When Fe11Ga13O32 (P-1) is calculated with r²SCAN+U, the N_v at 300 K is 2.7e+20 per cm³, the energy separation to the next valence band of the same spin is 0.03 eV and the magnitude of the VBM offset between spin channels is 0.06 eV. We ran HSE on MoFeSn (F-43m) and found that its theoretical E_g^dir is 1.19 eV, its theoretical band gap including spin-orbit coupling is 0.47 eV and its theoretical spin-orbit-corrected direct band-gap energy is 1.04 eV.